Computed values

RbY2SbS5 (P3, no. 143) | r²SCAN+rVV10 | mean atomic volume: 26.4 Å3/atom